DFT results

Q: What does PET-MAD-S 1.6 (machine-learned potential) give for sigma-phase Ta2Al (-0.5% strain applied along the [100] axis)?
A: The elastic strain energy is 0.349 meV per atom and the uniaxial stress σ (positive in tension) is -1.320 GPa.

Q: What does vdW-DF-C09 give for rhombohedral Ir3CuAl3 in R3m, rhombohedral ((10-10) biaxial strain, ε = -1.2%)?
A: The electronic density of states near the Fermi level (within about 0.2 eV) is 0.617 states/eV per atom.

Task: estimate the DFT (PBEsol) result for orthorhombic Ru3Co in Imm2, orthorhombic.
Answer: cell volume per atom 13 Å^3/atom

Q: What does DFT-LDA give for cubic CaSnF6 in Fm-3m, cubic?
A: The calculated minimum direct energy gap is 5.470 eV.

Task: estimate the DFT (PBEsol) result for orthorhombic SnGe3Si6 in Imm2, orthorhombic.
Answer: formation energy 0.1 eV per atom

Task: estimate the LDA (VWN) result for NbSbTe in P4/nmm (on the lattice of PuSbTe).
Answer: calculated energy gap 0.0 eV

Task: estimate the HSE06 hybrid DFT result for BaAl2TiO6 in R32.
Answer: calculated energy gap 3.0 eV

Q: What does r2SCAN meta-GGA give for Zr3NbGa2C2 in P-3m1?
A: The electronic density of states near the Fermi level (within about 0.4 eV) is 0.337 states/eV per atom.